Compound; Space group; Case; Method; Remark; γ_surf [J/m²]
AuYbSb (10-10) surface; P63mc, No. 186; d_slab = 12.1 Å; r2SCAN+D4+SOC; doubtful: it includes the strain energy of another functional's geometry; 1.07